{"formula": "Al3.5Ru0.5C3", "sg": "R-3m", "case": "random alloy", "xc": "r2SCAN", "ΔH_mix [meV atom⁻¹]": 116.5, "regular solution parameter Ω [eV per shared site]": 1.865, "total spin moment per atom [Bohr magnetons per atom]": 0.03, "D_calc [g/cm^3]": 3.71, "departure of the cell volume from Vegard's law (positive if larger) [%]": 0.8}
{"formula": "Sn0.758Zr0.242Se2", "sg": "P-3m1", "case": "random alloy", "xc": "r2SCAN+rVV10", "ΔH_mix [meV atom⁻¹]": 34.8, "regular solution parameter Ω [eV per shared site]": 0.569, "D_calc [g/cm^3]": 5.66, "departure of the cell volume from Vegard's law (positive if larger) [%]": 0.9}
{"formula": "Mg0.867Pt0.133S", "sg": "Fm-3m", "case": "substitutionally disordered alloy", "xc": "r2SCAN", "ΔH_mix [meV atom⁻¹]": 40.5, "regular solution parameter Ω [eV per shared site]": 0.701, "total spin moment per atom [Bohr magnetons per atom]": 0.00, "D_calc [g/cm^3]": 3.68, "departure of the cell volume from Vegard's law (positive if larger) [%]": 3.1}
{"formula": "LaYBiO2", "sg": "I4/mmm", "case": "random alloy", "xc": "r2SCAN", "ΔH_mix [meV atom⁻¹]": 6.0, "regular solution parameter Ω [eV per shared site]": 0.060, "D_calc [g/cm^3]": 7.06, "departure of the cell volume from Vegard's law (positive if larger) [%]": 0.8}
{"formula": "V0.75Ti0.25B2", "sg": "P6/mmm", "case": "substitutionally disordered alloy", "xc": "r2SCAN", "ΔH_mix [meV atom⁻¹]": 7.2, "regular solution parameter Ω [eV per shared site]": 0.115, "D_calc [g/cm^3]": 5.01, "departure of the cell volume from Vegard's law (positive if larger) [%]": -0.1}
{"formula": "Sc0.5Np0.5N", "sg": "Fm-3m", "case": "substitutionally disordered alloy", "xc": "r2SCAN", "ΔH_mix [meV atom⁻¹]": 67.0, "regular solution parameter Ω [eV per shared site]": 0.536, "total spin moment per atom [Bohr magnetons per atom]": 0.85, "D_calc [g/cm^3]": 9.67, "departure of the cell volume from Vegard's law (positive if larger) [%]": 0.6}
{"formula": "(Zr0.25Ta0.75)2Si", "sg": "I4/mcm", "case": "substitutionally disordered alloy", "xc": "r2SCAN", "ΔH_mix [meV atom⁻¹]": 27.8, "regular solution parameter Ω [eV per shared site]": 0.222, "D_calc [g/cm^3]": 11.42, "departure of the cell volume from Vegard's law (positive if larger) [%]": -0.5}
{"formula": "Gd2Sn1.5Ru0.5O7", "sg": "Fd-3m", "case": "substitutionally disordered alloy", "xc": "r2SCAN", "ΔH_mix [meV atom⁻¹]": 7.9, "regular solution parameter Ω [eV per shared site]": 0.231, "D_calc [g/cm^3]": 7.69, "departure of the cell volume from Vegard's law (positive if larger) [%]": 0.1}
{"formula": "AgIn0.35Ga0.65Te2", "sg": "I-42d", "case": "substitutionally disordered alloy", "xc": "r2SCAN+rVV10", "ΔH_mix [meV atom⁻¹]": 2.9, "regular solution parameter Ω [eV per shared site]": 0.051, "D_calc [g/cm^3]": 5.96, "departure of the cell volume from Vegard's law (positive if larger) [%]": 0.0}
{"formula": "HgSTe (76.2% Te)", "sg": "P3221", "case": "substitutionally disordered alloy", "xc": "r2SCAN+rVV10", "ΔH_mix [meV atom⁻¹]": 19.9, "regular solution parameter Ω [eV per shared site]": 0.220, "D_calc [g/cm^3]": 8.62, "departure of the cell volume from Vegard's law (positive if larger) [%]": 1.3}
{"formula": "Co21GaTiB6", "sg": "Fm-3m", "case": "random alloy", "xc": "r2SCAN", "ΔH_mix [meV atom⁻¹]": -0.6, "regular solution parameter Ω [eV per shared site]": -0.034, "total spin moment per atom [Bohr magnetons per atom]": 0.90, "D_calc [g/cm^3]": 8.37, "departure of the cell volume from Vegard's law (positive if larger) [%]": 0.0}
{"formula": "(Co0.25Ni0.75)2B", "sg": "I4/mcm", "case": "substitutionally disordered alloy", "xc": "r2SCAN", "ΔH_mix [meV atom⁻¹]": 21.2, "regular solution parameter Ω [eV per shared site]": 0.169, "total spin moment per atom [Bohr magnetons per atom]": 0.25, "D_calc [g/cm^3]": 8.31, "departure of the cell volume from Vegard's law (positive if larger) [%]": 0.1}
{"formula": "Sc0.5Mn0.5Se", "sg": "Fm-3m", "case": "random alloy", "xc": "r2SCAN", "ΔH_mix [meV atom⁻¹]": 18.6, "regular solution parameter Ω [eV per shared site]": 0.148, "D_calc [g/cm^3]": 5.31, "departure of the cell volume from Vegard's law (positive if larger) [%]": 0.2}
{"formula": "Cd0.114Mg0.886Te", "sg": "F-43m", "case": "random alloy", "xc": "r2SCAN+rVV10", "ΔH_mix [meV atom⁻¹]": 0.8, "regular solution parameter Ω [eV per shared site]": 0.016, "D_calc [g/cm^3]": 4.01, "departure of the cell volume from Vegard's law (positive if larger) [%]": -0.1}
{"formula": "SiS1.778Se0.222", "sg": "Ibam", "case": "random alloy", "xc": "r2SCAN+rVV10", "ΔH_mix [meV atom⁻¹]": 1.9, "regular solution parameter Ω [eV per shared site]": 0.028, "D_calc [g/cm^3]": 2.29, "departure of the cell volume from Vegard's law (positive if larger) [%]": 0.3}
{"formula": "LaTi0.25Sc0.75O3", "sg": "Pnma", "case": "substitutionally disordered alloy", "xc": "r2SCAN+U", "ΔH_mix [meV atom⁻¹]": 2.4, "regular solution parameter Ω [eV per shared site]": 0.065, "total spin moment per atom [Bohr magnetons per atom]": 0.00, "D_calc [g/cm^3]": 5.88, "departure of the cell volume from Vegard's law (positive if larger) [%]": 0.0}
{"formula": "CdTeSe (74.3% Se)", "sg": "F-43m", "case": "substitutionally disordered alloy", "xc": "r2SCAN+rVV10", "ΔH_mix [meV atom⁻¹]": 7.8, "regular solution parameter Ω [eV per shared site]": 0.082, "D_calc [g/cm^3]": 5.67, "departure of the cell volume from Vegard's law (positive if larger) [%]": -0.2}
{"formula": "Cu2ZnSn0.75Ge0.25S4", "sg": "Pmn21", "case": "substitutionally disordered alloy", "xc": "r2SCAN", "ΔH_mix [meV atom⁻¹]": 2.5, "regular solution parameter Ω [eV per shared site]": 0.105, "D_calc [g/cm^3]": 4.55, "departure of the cell volume from Vegard's law (positive if larger) [%]": 0.0}
{"formula": "Ba5V2.5Co2.5O14", "sg": "C2/m", "case": "substitutionally disordered alloy", "xc": "r2SCAN+U", "ΔH_mix [meV atom⁻¹]": -89.6, "regular solution parameter Ω [eV per shared site]": -1.720, "total spin moment per atom [Bohr magnetons per atom]": 0.23, "D_calc [g/cm^3]": 5.77, "departure of the cell volume from Vegard's law (positive if larger) [%]": 0.4}
{"formula": "Sc2Ge1.3Si0.7O7", "sg": "C2/m", "case": "substitutionally disordered alloy", "xc": "r2SCAN", "ΔH_mix [meV atom⁻¹]": 3.3, "regular solution parameter Ω [eV per shared site]": 0.079, "D_calc [g/cm^3]": 3.94, "departure of the cell volume from Vegard's law (positive if larger) [%]": -0.1}
{"formula": "Cu2GeTe1.467Se1.533", "sg": "Imm2", "case": "substitutionally disordered alloy", "xc": "r2SCAN+rVV10", "ΔH_mix [meV atom⁻¹]": 15.2, "regular solution parameter Ω [eV per shared site]": 0.122, "D_calc [g/cm^3]": 5.93, "departure of the cell volume from Vegard's law (positive if larger) [%]": 0.1}
{"formula": "VTiO3", "sg": "C2/c", "case": "substitutionally disordered alloy", "xc": "r2SCAN+U", "ΔH_mix [meV atom⁻¹]": -23.0, "regular solution parameter Ω [eV per shared site]": -0.230, "D_calc [g/cm^3]": 4.66, "departure of the cell volume from Vegard's law (positive if larger) [%]": -0.2}
{"formula": "Mn0.75Co0.25Pt3", "sg": "Pm-3m", "case": "substitutionally disordered alloy", "xc": "r2SCAN", "ΔH_mix [meV atom⁻¹]": 7.0, "regular solution parameter Ω [eV per shared site]": 0.150, "total spin moment per atom [Bohr magnetons per atom]": 1.09, "D_calc [g/cm^3]": 17.93, "departure of the cell volume from Vegard's law (positive if larger) [%]": 0.1}
{"formula": "Ni0.5Pd0.5Ge", "sg": "Pnma", "case": "random alloy", "xc": "r2SCAN", "ΔH_mix [meV atom⁻¹]": 27.8, "regular solution parameter Ω [eV per shared site]": 0.222, "D_calc [g/cm^3]": 8.72, "departure of the cell volume from Vegard's law (positive if larger) [%]": 0.7}